ZrPd$_5$As (zirconium palladium arsenide) (P4/mmm) was studied in r2SCAN meta-GGA, where its density of states within about 0.2 eV of the Fermi level equals 0.354 states/eV per atom.